Calculated properties

Q: What does r2SCAN on r2SCAN+rVV10 geometries give for the adsorbed product of the step ZnEt* → Zn* + Et* (earlier: ZnEt2 dissociates at its bond to Et) on bare (0001)-oriented cobalt surface (coverage 1.19 per nm²) (remark: the product may have lower forms)?
A: The WF after adsorption is 3.62 eV.

Q: What does r2SCAN on r2SCAN+rVV10 geometries give for reacted W(CO)6 (split into C5O5W (on Pd) and CO (on Pd)) on bare (111)-oriented palladium surface (coverage 0.95 per nm²) (remark: other products may be lower)?
A: The WF after adsorption is 5.71 eV.

Task: estimate the r2SCAN on r2SCAN+rVV10 geometries result for the adsorbed product of the step TiCl3* → TiCl2* + Cl* (earlier: TiCl4 dissociates at its bond to Cl) on bare (110)-oriented tungsten surface (coverage 0.88 per nm²) (remark: the product may have lower forms).
Answer: WF after adsorption 4.44 eV

Task: estimate the r2SCAN on r2SCAN+rVV10 geometries result for reacted TaF5 (split into F4Ta (on Si and Ti) and F (on Ti)) on clean (001) face of TiSi2 in the C54 structure (coverage 0.64 per nm²) (remark: the thin slab distorts; the surface is metastable, as it has a lower form; other products may be lower).
Answer: WF after adsorption 4.55 eV

Q: What does r2SCAN on r2SCAN+rVV10 geometries give for intact adsorbed CCl4 on bare (111)-oriented copper surface (coverage 1.14 per nm²) (remark: at best metastable, as a reacted form is lower)?
A: The WF after adsorption is 4.12 eV.

Task: estimate the r2SCAN on r2SCAN+rVV10 geometries result for reacted MgCp2 (split into C10H8Mg (on Ta) and 2 × H (on Ta)) on bare Ta(110) (coverage 0.81 per nm²) (remark: other products may be lower).
Answer: WF after adsorption 3.61 eV

Q: What does r2SCAN on r2SCAN+rVV10 geometries give for intact adsorbed W(NtBu)2(NMe2)2 on bare cubic TaN(100), distorted (coverage 0.65 per nm²) (remark: the thin slab distorts; the surface is metastable, as it has a lower form; at best metastable, as a reacted form is lower; a bond of the surface opens)?
A: The WF after adsorption is 2.81 eV.